First-principles data

- TiTaNb3C4 [Cm]: HSE06 hybrid DFT (remark: doubtful: it includes the strain energy of another functional's geometry) energy of mixing from TiNb4C4 and TiTa4C4 in the I4/m structure -1.775 meV/atom
- TiTa2Nb2C4 [Cm]: rev-vdW-DF2 (remark: doubtful: it includes the strain energy of another functional's geometry) energy of mixing from TiNb4C4 and TiTa4C4 in the I4/m structure -0.888 meV/atom